Calculated properties

| formula | space group | theory | remark | effective mass of electrons [m_e] |
|---|---|---|---|---|
| GeSi9 | I-4 | DFT (PBE) | doubtful | 0.27 |